First-principles data

polar orthorhombic ZrO₂ (space group 29) with a cation-site Ce fraction of 6.25%, coherently strained (001) film, +1% biaxial, disorder represented by one Zr₃₀Ce₂O₆₄ quasirandom cell, single ferroelectric domain, 1-axis long, 3-axis parallel to the fluorite-referenced polarization
functional: r2SCAN+rVV10
clamped-ion contribution to the piezoelectric constant e33: 0.64 C/m2
e33, ionic part: -2.71 C/m2
clamped-ion elastic constant C33: 408 GPa

polar orthorhombic (Pca21) Hf₀.₅Zr₀.₅O₂ with Al on 12.5% of the cation sites and Nb on 12.5% of the cation sites, stress-free, one Hf₁₂Zr₁₂Al₄Nb₄O₆₄ SQS, monodomain, 1 = long axis, 3 = polarization direction with fluorite as the nonpolar reference
functional: r2SCAN+rVV10
remark: functionals disagree widely
clamped-ion contribution to the piezoelectric constant e33: 0.53 C/m2
e33, ionic part: -2.59 C/m2

Mg/O co-substituted wurtzite Al₀.₆₇Sc₀.₃₃N (8.33% of cation sites Mg, 8.33% of anion sites O), zero external stress, random alloy modelled by one Al₂₈Sc₁₆Mg₄N₄₄O₄ SQS, no domain walls
functional: r2SCAN+rVV10
clamped-ion contribution to the piezoelectric constant e33: -0.40 C/m2
e33, ionic part: 3.32 C/m2
clamped-ion elastic constant C33: 344 GPa

polar orthorhombic ZrO₂ (space group 29) with a cation-site Ti fraction of 6.25%, stress-free, one Zr₃₀Ti₂O₆₄ SQS, monodomain, 1 = long axis, 3 = polarization direction with fluorite as the nonpolar reference
functional: r2SCAN+rVV10
clamped-ion contribution to the piezoelectric constant e33: 0.67 C/m2
e33, ionic part: -2.79 C/m2
clamped-ion elastic constant C33: 426 GPa

Pca2₁ ZrO₂ with 6.25% Er on cation sites, compensated by vacancies on 1.56% of O sites, coherently strained (111) film, 0% biaxial, disorder represented by one Zr₃₀Er₂O₆₃ quasirandom cell, single ferroelectric domain, 1-axis long, 3-axis parallel to the fluorite-referenced polarization
functional: r2SCAN+rVV10
clamped-ion contribution to the piezoelectric constant e33: 0.61 C/m2
e33, ionic part: -2.04 C/m2
clamped-ion elastic constant C33: 417 GPa

wurtzite GaN with 4.17% Zn and 2.08% Nb on the cation sublattice, zero external stress, random alloy modelled by one Ga₄₅Zn₂NbN₄₈ SQS, no domain walls
functional: r2SCAN+rVV10
clamped-ion contribution to the piezoelectric constant e33: -0.89 C/m2
e33, ionic part: 1.72 C/m2
clamped-ion elastic constant C33: 456 GPa

Y-doped wurtzite AlN with Y on 8.33% of cation sites, (0001) film, +1% biaxial strain, one Al₄₄Y₄N₄₈ SQS, single-domain
functional: r2SCAN+rVV10
clamped-ion contribution to the piezoelectric constant e33: -0.41 C/m2
e33, ionic part: 2.31 C/m2
clamped-ion elastic constant C33: 420 GPa

wurtzite ZnO with 4.17% Li and 4.17% Ga on the cation sublattice, zero external stress, random alloy modelled by one Zn₄₄Li₂Ga₂O₄₈ SQS, no domain walls
functional: r2SCAN+rVV10
clamped-ion contribution to the piezoelectric constant e33: -0.66 C/m2
e33, ionic part: 1.97 C/m2
clamped-ion elastic constant C33: 312 GPa